{"compound": "HfCp(NMe2)3 adsorbed on α-quartz SiO2(0001) with 9.7 geminal silanols per nm²", "system": "non-dissociative adsorption, θ = 0.70 nm⁻²", "method": "ωB97M-V//r2SCAN+rVV10", "remark": "the same calculation in r2SCAN+rVV10 missed its lab check; at best metastable, as a reacted form is lower in r2SCAN+rVV10", "ΔE_ads (negative means binding) [eV]": -0.85}
{"compound": "NF3 adsorbed on H-terminated Ge(100)-(2×1) with one H per dimer atom", "system": "non-dissociative adsorption, θ = 0.78 nm⁻²", "method": "r2SCAN+rVV10", "remark": "not checked against measurements; at best metastable, as a reacted form is lower in r2SCAN+rVV10", "ΔE_ads (negative means binding) [eV]": -0.19}
{"compound": "N2 on clean α-Al2O3(0001)", "system": "non-dissociative adsorption, θ = 0.73 nm⁻²", "method": "rev-vdW-DF2//r2SCAN+rVV10", "ΔE_ads (negative means binding) [eV]": -0.42}
{"compound": "Ru(acac)3 adsorbate on the (0001) face of Ru bearing an adlayer of 7.5 hydrogen atoms per square nanometer", "system": "1.59 nm² cell, acac: acetylacetonate", "method": "rev-vdW-DF2", "remark": "this method missed its lab check on clean surfaces", "binding energy to the surface (negative if bound) [eV]": -2.79, "adsorption energy difference from the bare surface (positive if weaker) [eV]": 0.37}
{"compound": "atomic O adsorbed on 4H-SiC(0001), with one H on each top Si atom", "system": "1.02/nm² coverage", "method": "rev-vdW-DF2//r2SCAN+rVV10", "remark": "not checked against measurements; at best metastable, as a reacted form is lower in r2SCAN+rVV10; a bond of the surface opens", "ΔE_ads (negative means binding) [eV]": -3.53, "adsorption energy relative to ½ O2 [eV]": -0.45}
{"compound": "Si0.5Ge0.5(100)-(2×1) with H-capped dimers (one H per dimer atom) and adsorbed NH", "system": "non-dissociative adsorption, θ = 0.82 nm⁻²", "method": "RPBE-D3//r2SCAN+rVV10", "remark": "not checked against measurements; one random arrangement of the alloy; at best metastable, as a reacted form is lower in r2SCAN+rVV10; a bond of the surface opens", "ΔE_ads (negative means binding) [eV]": -2.81}
{"compound": "cyclic CH2CH2CH2CH2CHCH adsorbed on the Co(0001) surface", "method": "RPBE//rev-vdW-DF2", "remark": "the same calculation in rev-vdW-DF2 missed its lab check", "binding energy to the surface (negative if bound) [eV]": 0.51, "energy of formation from CH4(g) and H2(g) [eV]": 6.53}
{"compound": "SiHF3 on Mo(321)", "method": "rev-vdW-DF2", "remark": "this method missed its lab check; some starts fell apart, so it may be short-lived", "binding energy to the surface (negative if bound) [eV]": -0.37, "formation energy w.r.t. HF(g) + SiH4(g) + H2(g) [eV]": -4.28}
{"compound": "MgCp2 adsorbed on Si(111), with one H on each top Si atom", "system": "non-dissociative adsorption, θ = 0.87 nm⁻²", "method": "HSE06-D3//r2SCAN+rVV10", "remark": "not checked against measurements", "ΔE_ads (negative means binding) [eV]": -0.49}
{"compound": "HfI4 adsorbed on amorphous Si2N2O with 1.7 NH2, 3.4 OH and 3.4 NH per nm²", "system": "coverage 0.85 per nm², intact", "method": "ωB97M-V//r2SCAN+rVV10", "remark": "not checked against measurements; one small patch, and a learned potential made the glass; the surface is metastable, as it has a lower form; a bond of the surface opens", "ΔE_ads (negative means binding) [eV]": -1.84}
{"compound": "SiH2F2 on W(110)", "method": "rev-vdW-DF2", "remark": "this method missed its lab check", "binding energy to the surface (negative if bound) [eV]": -2.27, "formation energy w.r.t. HF(g) + SiH4(g) + H2(g) [eV]": -4.74}
{"compound": "CH3NCH2 adsorbed on Rh(111)", "method": "rev-vdW-DF2", "remark": "this method missed its lab check", "binding energy to the surface (negative if bound) [eV]": -1.77, "formation energy w.r.t. CH4(g) + NH3(g) + H2(g) [eV]": 1.34}
{"compound": "SiH2Cl2-adsorbed hydroxylated anatase TiO2 (001) surface, 4.7 terminal OH groups/nm²", "system": "non-dissociative adsorption, θ = 0.78 nm⁻²", "method": "HSE06-D3//r2SCAN+rVV10", "remark": "not checked against measurements; partly dissociated, with a bond stretched by over 18%; the real surface's reconstruction is left out", "ΔE_ads (negative means binding) [eV]": -0.89}
{"compound": "SiMe3Cl adsorbed on GaN(0001), with NH2 on three in four of the top Ga atoms and NH3 on the rest", "system": "non-dissociative adsorption, θ = 0.95 nm⁻²", "method": "HSE06-D3//r2SCAN+rVV10", "remark": "not checked against measurements; the slab has an unscreened polarization field", "ΔE_ads (negative means binding) [eV]": -0.48}
{"compound": "SiH3 on an otherwise clean Ir(111) surface", "system": "non-dissociative adsorption, θ = 0.98 nm⁻²", "method": "r2SCAN+rVV10", "remark": "this method missed its lab check; at best metastable, as a reacted form is lower in r2SCAN+rVV10", "ΔE_ads (negative means binding) [eV]": -2.87}
{"compound": "SiF4 on β-Si3N4(0001) with 6.0 F and 6.0 NH per nm²", "system": "non-dissociative adsorption, θ = 0.67 nm⁻²", "method": "r2SCAN+rVV10", "remark": "not checked against measurements", "ΔE_ads (negative means binding) [eV]": -0.36}
{"compound": "SiF4 adsorbed on fluorinated monoclinic HfO2(001) with 7.6 bridging F per nm²", "system": "non-dissociative adsorption, θ = 0.95 nm⁻²", "method": "rev-vdW-DF2//r2SCAN+rVV10", "remark": "not checked against measurements; one of several forms of this termination; the surface is metastable, as it has a lower form; at best metastable, as a reacted form is lower in r2SCAN+rVV10", "ΔE_ads (negative means binding) [eV]": -0.81}
{"compound": "SiCl3CH2CHCH2 on the mixed cobalt/silicon-terminated CoSi2 (110) surface", "method": "rev-vdW-DF2", "remark": "this method missed its lab check", "binding energy to the surface (negative if bound) [eV]": -1.39, "formation energy w.r.t. CH4(g) + SiH4(g) + HCl(g) + H2(g) [eV]": -0.96}
{"compound": "AlI adsorbed on Al-terminated γ-TiAl(110)", "method": "r2SCAN+rVV10//rev-vdW-DF2", "remark": "the same calculation in rev-vdW-DF2 missed its lab check; the slab's lower magnetic state isn't used", "binding energy to the surface (negative if bound) [eV]": -2.95, "formation energy referenced to solid Al and gas-phase HI and H2 [eV]": -2.10}
{"compound": "AlH3(N(CH3)3) adsorbed on Al/Ni-terminated NiAl(110) precovered with 1.2 acac per nm²", "system": "1.64 nm² cell, acac: acetylacetonate", "method": "r2SCAN+rVV10//rev-vdW-DF2", "remark": "the same calculation in rev-vdW-DF2 missed its lab check on clean surfaces", "binding energy to the surface (negative if bound) [eV]": -2.20}
{"compound": "C2H2 adsorbed on Al-terminated theta-CuAl2(001)", "method": "rev-vdW-DF2", "remark": "this method missed its lab check", "binding energy to the surface (negative if bound) [eV]": -2.22, "energy of formation from CH4(g) and H2(g) [eV]": 2.28}
{"compound": "H2S on the (0001) face of hydroxylated hexagonal La2O3 with 10.0 OH/nm²", "system": "non-dissociative adsorption, θ = 0.83 nm⁻²", "method": "ωB97M-V//r2SCAN+rVV10", "remark": "not checked against measurements; one of several forms of this termination; the surface is metastable, as it has a lower form; at best metastable, as a reacted form is lower in r2SCAN+rVV10", "ΔE_ads (negative means binding) [eV]": -0.43}